GGA-PBE run on C40 chromium disilicide, +2.4% [0001] uniaxial strain, lateral dimensions fixed finished: me* = 0.86 mₑ; vs observed: unstrained CrSi2 (C40, P6222): electron mass 20.2 m_e (density-of-states)
r2SCAN+rVV10 run on BaSnS₂ (space group P2₁/c, no. 14), under uniaxial strain of +1% in the [010] direction finished: me* = 0.68 mₑ